{"compound": "GaAs", "system": "platinum substituting for gallium, charge 0, spin 3/2, about Td symmetry, nucleus: Ga with 4 As at 2.45 to 2.46 Å, 3.99 Å from the atom with the most spin, mean of 12 alike", "method": "HSE06 hybrid DFT", "remark": "the ground state is unsure; the isotropic part lacks core polarization", "⁶⁹Ga A-tensor eigenvalue of least magnitude [MHz]": 14.3, "gallium-69 hyperfine parameter along the principal axis of second-strongest coupling [MHz]": 14.9, "principal value of A(⁶⁹Ga) with the greatest magnitude [MHz]": 21.3}
{"compound": "GaP", "system": "copper substituting for gallium, charge 0, spin 1, about C3v symmetry, nucleus: Ga with 4 P at 2.36 to 2.38 Å, 3.81 Å from the atom with the most spin, mean of 6 alike", "method": "HSE06 hybrid DFT", "remark": "sensitive to the k-mesh; the isotropic part lacks core polarization", "⁶⁹Ga A-tensor eigenvalue of least magnitude [MHz]": -6.89, "gallium-69 hyperfine parameter along the principal axis of second-strongest coupling [MHz]": -15.9, "principal value of A(⁶⁹Ga) with the greatest magnitude [MHz]": -16.6}
{"compound": "beta-Ga2O3", "space_group": "C2/m, monoclinic", "system": "sulfur substituting for oxygen, charge +3, spin 1/2, on the O site with 3 Ga at a mean 1.91 Å, about C1 symmetry, nucleus: Ga with 5 O at 1.89 to 2.03 Å and 1 S at 2.51 Å, 2.51 Å from the atom with the most spin", "method": "HSE06 hybrid DFT", "remark": "this charge is never the stable one; the isotropic part lacks core polarization", "⁶⁹Ga A-tensor eigenvalue of least magnitude [MHz]": -35.9, "gallium-69 hyperfine parameter along the principal axis of second-strongest coupling [MHz]": -48.6, "principal value of A(⁶⁹Ga) with the greatest magnitude [MHz]": -49.5}
{"compound": "wurtzite GaN", "space_group": "P63mc", "system": "B on Ga's site next to P on N's site, charge +1, spin 1/2, about Cs symmetry, nucleus: Ga with 3 N at 1.92 to 1.93 Å and 1 P at 2.26 Å, 2.26 Å from the atom with the most spin", "method": "HSE06 hybrid DFT", "remark": "this charge is never the stable one; the isotropic part lacks core polarization", "⁶⁹Ga A-tensor eigenvalue of least magnitude [MHz]": -34.4, "gallium-69 hyperfine parameter along the principal axis of second-strongest coupling [MHz]": -44.4, "principal value of A(⁶⁹Ga) with the greatest magnitude [MHz]": -45.1}